First-principles data

Task: estimate the r²SCAN+U result for the (100) facet of PdCrSbO<sub>6</sub> (space group P4<sub>2</sub>nm) (terminated by 3 O over PdCrSb).
Answer: mean tensile surface stress (τ<sub>11</sub> + τ<sub>22</sub>)/2 2.0 N/m

Task: estimate the r²SCAN+rVV10 result for the (010) surface of Ba2VSe4 (space group P21/m) (ending in Se over Ba2VSe2).
Answer: mean tensile surface stress (τ<sub>11</sub> + τ<sub>22</sub>)/2 0.1 N/m

Task: estimate the r2SCAN result for the (110) facet of Ti<sub>3</sub>Sn intermetallic (space group Pm-3m) (terminated by a half layer of Ti over TiSn).
Answer: mean tensile surface stress (τ<sub>11</sub> + τ<sub>22</sub>)/2 1.1 N/m

Q: What does r2SCAN give for the (0001) facet of CaMg<sub>2</sub>As<sub>2</sub> (calcium magnesium arsenide) (space group P-3m1) (terminated by Mg over As)?
A: The mean tensile surface stress (τ<sub>11</sub> + τ<sub>22</sub>)/2 is 0.7 N/m.

Q: What does r2SCAN give for the (111) facet of P-Ti<sub>3</sub>AlC (terminated by a half layer of C over Ti<sub>3</sub>Al)?
A: The mean tensile surface stress (τ<sub>11</sub> + τ<sub>22</sub>)/2 is 1.5 N/m.

Q: What does r2SCAN give for the (101) surface of TbRh2B2C (space group I4/mmm) (ending in half a plane of Tb over Rh)?
A: The mean tensile surface stress (τ<sub>11</sub> + τ<sub>22</sub>)/2 is 1.7 N/m.

Q: What does r2SCAN give for the (10-10) surface of ScRhAs (space group P-62m) (ending in Sc over As)?
A: The mean tensile surface stress (τ<sub>11</sub> + τ<sub>22</sub>)/2 is 3.1 N/m.

Q: What does r2SCAN give for the (101) facet of MnP-type ZrTe (space group Pnma) (terminated by Te over Te and 2 Zr)?
A: The mean tensile surface stress (τ<sub>11</sub> + τ<sub>22</sub>)/2 is 1.9 N/m.

Q: What does r²SCAN+rVV10 give for the (110) surface of NaAlTe2 (space group I4/mcm) (ending in half a plane of Na over Te)?
A: The mean tensile surface stress (τ<sub>11</sub> + τ<sub>22</sub>)/2 is 0.0 N/m.

Q: What does r2SCAN give for the (0001) facet of MgZr<sub>2</sub> intermetallic (space group R-3m) (terminated by a half layer of Mg over Zr)?
A: The mean tensile surface stress (τ<sub>11</sub> + τ<sub>22</sub>)/2 is 1.1 N/m.

Q: What does r2SCAN give for the (10-11) facet of Mg<sub>2</sub>NiCu<sub>3</sub> intermetallic (space group R-3m) (terminated by a half layer of Cu over Mg)?
A: The mean tensile surface stress (τ<sub>11</sub> + τ<sub>22</sub>)/2 is 1.5 N/m.

Task: estimate the r2SCAN result for the (10-1) facet of Hf<sub>2</sub>NiP (hafnium nickel phosphide) (space group P2<sub>1</sub>/m) (terminated by 2 Hf over NiP).
Answer: mean tensile surface stress (τ<sub>11</sub> + τ<sub>22</sub>)/2 1.5 N/m

Task: estimate the r2SCAN result for the (100) surface of SrMgSn (space group Pnma) (ending in Sr over Mg).
Answer: mean tensile surface stress (τ<sub>11</sub> + τ<sub>22</sub>)/2 0.5 N/m

Task: estimate the r2SCAN result for the (01-12) surface of Sr2Rh3Ir (space group R-3m) (ending in half a plane of RhIr over Sr).
Answer: mean tensile surface stress (τ<sub>11</sub> + τ<sub>22</sub>)/2 1.6 N/m

Q: What does r2SCAN give for the (101) facet of Hf<sub>2</sub>NiRuSb<sub>2</sub> (hafnium nickel ruthenium antimonide) (space group I-42d) (terminated by a half layer of HfSb over Ru, HfSb and Ni)?
A: The mean tensile surface stress (τ<sub>11</sub> + τ<sub>22</sub>)/2 is 2.1 N/m.

Task: estimate the r2SCAN result for the (110) facet of La<sub>5</sub>NiGa<sub>2</sub> intermetallic (space group Pbam) (terminated by a half layer of Ni over La).
Answer: mean tensile surface stress (τ<sub>11</sub> + τ<sub>22</sub>)/2 0.8 N/m